Q: What does rSCAN give for a 4H-germanium(0001) slab (13.4 Å film, hydrogen-capped) (remark: doubtful: it includes the strain energy of another functional's geometry)?
A: The E_surf with the bulk solid and H₂ molecules as reference states is 0.265 J/m^2.